## Ga2AlInAsBi3 [Cm], +2% uniaxial strain along [010]
DFT-PBEsol results
strain energy per atom: 1.852 meV/atom
uniaxial stress (+ tensile, − compressive): 0.995 GPa

## TlSe-type In0.5Ga0.5Se, (100) in-plane biaxial strain of -3%
rVV10 results
strain energy per atom: 10.54 meV/atom
mean in-plane stress (negative in compression): -2.144 GPa

## P2TeO8 [Pnnm], +4.5% biaxial strain in the (001) plane, other dimensions held
PET-OMAD-S (machine-learned potential) results
strain energy per atom: 11.54 meV/atom
mean in-plane stress (negative in compression): 3.295 GPa

## MoW2O9 [Cmmm], (001) in-plane biaxial strain of +1.2%
PET-OMat-S (machine-learned potential) results
strain energy per atom: 5.815 meV/atom
mean in-plane stress (negative in compression): 4.898 GPa

## Hf2Ba2P3Cl3 [P-6m2], (0001) in-plane biaxial strain of -4.5%
PET-OMAD-S (machine-learned potential) results
strain energy per atom: 23.24 meV/atom
mean in-plane stress (negative in compression): -4.029 GPa

## Nb2ZrHfO8 [P2/m], uniaxial [010] strain of +1.5%
PET-OMAD-S (machine-learned potential) results
strain energy per atom: 1.655 meV/atom
uniaxial stress (+ tensile, − compressive): 3.311 GPa

## anatase TiO2 [I41/amd], +2% uniaxial strain along [001], other dimensions held
GFN1-xTB (tight binding) results
strain energy per atom: 1.506 meV/atom
uniaxial stress (+ tensile, − compressive): 2.351 GPa

## ordered Hg0.5Zn0.5S [P63mc], uniaxial [11-20] strain of +2.4%
DFT-PBEsol results
strain energy per atom: 2.267 meV/atom
uniaxial stress (+ tensile, − compressive): 1.372 GPa

## Ga4Na9 [Cmcm], (001) in-plane biaxial strain of +1%
MACE-MPA-0 (machine-learned potential) results
strain energy per atom: 0.674 meV/atom
mean in-plane stress (negative in compression): 0.394 GPa

## α-hexaboron monoxide, -4.5% axial strain along [0001] at fixed cross-section
MACE-MPA-0 (machine-learned potential) results
strain energy per atom: 22.89 meV/atom
uniaxial stress (+ tensile, − compressive): -23.28 GPa

## MoHfCN [P3m1], (0001) in-plane biaxial strain of -2%
PET-OMat-S (machine-learned potential) results
strain energy per atom: 19.22 meV/atom
mean in-plane stress (negative in compression): -13.96 GPa

## ordered AgCl0.8Br0.2 [C2/m], (001) in-plane biaxial strain of -1.5%
DFT-PBEsol results
strain energy per atom: 1.248 meV/atom
mean in-plane stress (negative in compression): -0.604 GPa

## Cd5S2SeTe2 [I-4m2], +2.4% axial strain along [001] at fixed cross-section
Stillinger-Weber (force field) results
strain energy per atom: 4.155 meV/atom
uniaxial stress (+ tensile, − compressive): 1.898 GPa

## ordered GaP0.5Sb0.5 [P-4m2], (001) in-plane biaxial strain of +0.5%
PBE+D4 results
strain energy per atom: 0.403 meV/atom
mean in-plane stress (negative in compression): 0.497 GPa

## Nb3Sb [Pm-3n], +2% uniaxial strain along [110]
DFT-PBE results
strain energy per atom: 4.581 meV/atom
uniaxial stress (+ tensile, − compressive): 3.943 GPa

## FeCdSr2O4 [I4/mmm], (100) biaxial strain, ε∥ = -2.4%, ε⊥ = 0
PET-OMat-S (machine-learned potential) results
strain energy per atom: 11.76 meV/atom
mean in-plane stress (negative in compression): -5.447 GPa